Computed values

Bi₃TeS₆ (P2₁/m), (001) face by r2SCAN+rVV10 -> surface energy σ 0.3 J m-2
Zn₁₇FeW₁₈N₃₆ (C2/m), (201) face by r2SCAN (remark: perhaps lowered by a distortion) -> surface energy σ 2.3 J m-2
La₂Ni₃Ir (R3̄m), (011̄5) face, no spin by r2SCAN -> surface energy σ 1.2 J m-2
Sc₃InS (Pnma), (010) face by r2SCAN+rVV10 -> surface energy σ 1.5 J m-2
beta-Nb₂C, (112̄1) face by r2SCAN -> surface energy σ 2.7 J m-2
Ga3Mo(NO2)4(NO3)16 (P1), (021) surface by r2SCAN+rVV10 (remark: perhaps lowered by a distortion) -> surface energy σ 0.2 J m-2
HgAu₂SnSe₃S (Cm), (010) face by r2SCAN+rVV10 -> surface energy σ 0.3 J m-2
Zr5Si3B (P63/mcm), (10-11) surface by r2SCAN -> surface energy σ 2.1 J m-2
Zr₂ZnN (P6₃/mmc), (202̄1) face by r2SCAN -> surface energy σ 1.6 J m-2
BaLa₂ZnO₅ (I4/mcm), (102) face by r2SCAN+rVV10 -> surface energy σ 1.2 J m-2
Mn₃Fe₃Cu₂ (Pmmm), (010) face by r2SCAN -> surface energy σ 2.0 J m-2
Ba₃Ir₂O₉ (R3̄c), (112̄6) face by r2SCAN -> surface energy σ 0.7 J m-2
BiTi₈O₇ (Cmmm), (010) face by r2SCAN -> surface energy σ 0.9 J m-2
PtAgBi₂ (P3̄m1), (101̄0) face by r2SCAN -> surface energy σ 0.6 J m-2
La₁₁Ga₂₀SbO₄₈ (F222), (110) face by r2SCAN -> surface energy σ 1.7 J m-2
LiAgMgI₄ (I4̄), (100) face by r2SCAN -> surface energy σ 0.2 J m-2